- SnGe3S2TeSe in Pm, 1:1 superlattice: rev-vdW-DF2 conduction-band effective mass 0.36 mₑ
- VGeO4 in P-421m, 2:2 superlattice: DFT-r2SCAN conduction-band effective mass 2.11 mₑ
- ScLuO3 in P3m1: DFT-PBE conduction-band effective mass 1.04 mₑ
- PbSnSSe in Pmn21, 4:4 superlattice: DFT (LDA) conduction-band effective mass 0.26 mₑ
- GeSiO4 in Pmn21: DFT-PBEsol conduction-band effective mass 0.39 mₑ
- YLaAl2O6 in R32, 1:1 superlattice: DFT-PBEsol conduction-band effective mass 1.25 mₑ
- 4H-ZnS in P63mc: DFT (LDA) conduction-band effective mass 0.17 mₑ [observed: ZnS (hexagonal (C6v)): electron mass = 0.28 m_e (single crystal)]
- FeMgS2O8 in Amm2, 2:2 superlattice: PBEsol+U conduction-band effective mass 7.57 mₑ
- Li2NaRbSe4 in P-3m1, 2:2 superlattice: DFT-PBEsol conduction-band effective mass 0.53 mₑ
- ordered CaTe0.5Se0.5 in P4/mmm, 1:1 superlattice: DFT (LDA) (remark: doubtful) conduction-band effective mass 0.34 mₑ
- SnCsCl2Br in P4/mmm: DFT-PBEsol (remark: doubtful: the gap is so narrow that the bands may be inverted) conduction-band effective mass 0.07 mₑ
- ZnMgCd2SeTe3 in Pm, 1:1 superlattice: DFT-PBEsol conduction-band effective mass 0.08 mₑ
- InAlZn2P2S2 in R3m, 1:1 superlattice: BLYP conduction-band effective mass 0.13 mₑ
- NbTaSc2O8 in Cmmm, 1:1 superlattice: mBJ conduction-band effective mass 1.17 mₑ
- Na2Cs2TeS in P21/m, 2:2 superlattice: DFT-PBE conduction-band effective mass 0.25 mₑ
- Li4TeSeO6 in P1, 1:1 superlattice: DFT-PBE conduction-band effective mass 1.10 mₑ
- Sn4TeSeS6 in C2, 2:2 superlattice: DFT-r2SCAN conduction-band effective mass 0.35 mₑ
- CuLiClBr in Pm, 1:1 superlattice: rSCAN conduction-band effective mass 0.31 mₑ
- TiZrBa2O6 in P4/mmm, 2:2 superlattice: DFT-PBEsol conduction-band effective mass 0.66 mₑ
- Zn2MgCdSe2S2 in P3m1, 2:2 superlattice: DFT-PBEsol conduction-band effective mass 0.13 mₑ
- TiSnSe4 in I-4: WC conduction-band effective mass 0.63 mₑ
- SnZrS2Se2 in C2, 1:1 superlattice: DFT-PBE conduction-band effective mass 0.68 mₑ
- B4AsPSb2 in R3m, 2 + 2 superlattice: DFT-PBEsol conduction-band effective mass 0.32 mₑ
- H2CaCdO2Cl2 in P3m1, 2:2 superlattice: DFT-r2SCAN conduction-band effective mass 0.54 mₑ